PdSiTe4 in Cmc21, orthorhombic / r2SCAN+rVV10 / 450 nm reflectance 55 % / 550 nm reflectance 58 % / 633 nm reflectance 56 % / 650 nm reflectance 55 %
IrScSn in P-62m, hexagonal / r2SCAN / elastic stiffness C11 242 GPa / elastic stiffness C12 119 GPa / elastic stiffness C13 125 GPa / elastic stiffness C33 120 GPa / elastic stiffness C44 76.0 GPa
F6NiRh in R-3, rhombohedral / r2SCAN+U / elastic stiffness C15 -2.0 GPa
AgCaSrZn in Amm2, orthorhombic / r2SCAN / interband ε2 at 0.5 eV 79 / interband ε2 at 0.75 eV 45 / interband ε2 at 1 eV 24 / interband ε2 at 1.25 eV 19 / interband ε2 at 1.5 eV 15 / interband ε2 at 2 eV 8.9
CaAu6Ge2 in P4/mmm / r2SCAN / interband ε2 at 0.5 eV 37 / interband ε2 at 0.75 eV 34 / interband ε2 at 1 eV 29 / interband ε2 at 1.25 eV 28 / interband ε2 at 1.5 eV 23 / interband ε2 at 2 eV 19
P2Pd7Sn in I4/mmm, tetragonal / r2SCAN / electric field gradient Vzz at Sn 0.41 ×10²¹ V/m² / tin electric field gradient (EFG) asymmetry parameter 0.00 / electric field gradient Vzz at P 0.49 ×10²¹ V/m² / phosphorus electric field gradient (EFG) asymmetry parameter 0.00
CsI6In2Pu in P1, triclinic / r2SCAN+U / fully spin-polarised energy range at the top of the valence band 0.04 eV / opposite-spin conduction band edge above the CBM 1.74 eV
CrIrSbO6 in P42nm / r2SCAN+U / dE_g/dP -0.1 meV/GPa / calculated dE_g/d ln V 0.02 eV / calculated volume deformation potential of the minimum direct band gap 0.31 eV / d ln M/d ln V 0.43 / bulk modulus −V(∂P/∂V) 238 GPa
AgMnOTe in P4/nmm, tetragonal / r2SCAN / volume per atom 19.9 Å³ per atom
Ca4MgAu in C2/c / r2SCAN / interband ε2 at 0.5 eV 95 / interband ε2 at 0.75 eV 50 / interband ε2 at 1 eV 27 / interband ε2 at 1.25 eV 14 / interband ε2 at 1.5 eV 9.6 / interband ε2 at 2 eV 5.3
CaInIrO6 in P-31c / r2SCAN / G 43.5 GPa / E 113 GPa / Poisson ratio 0.30 / density 6.11 g cm⁻³ / bulk modulus −V(∂P/∂V) 82.2 GPa / elastic anisotropy index Aᵁ 0.94
CrMn2Rh in P4/mmm / r2SCAN / volume per atom 14.1 Å³ per atom